Simulation summary

| formula | space group | case | theory | r_min(Cr–Si), charge state q = 0 [Å] | off-center distance of the Cr dopant, charge state 0 [Å] | r_min(Cr–Si), charge state q = -1 [Å] | off-center distance of the Cr dopant, charge state -1 [Å] |
|---|---|---|---|---|---|---|---|
| GeSi3 | P-4m2 | Cr_Si, ordered alloy, Wyckoff position 2g with 2 Si and 2 Ge neighbors at an average distance of 2.38 Å | r²SCAN | 2.42 | 0.03 | 2.41 | 0.11 |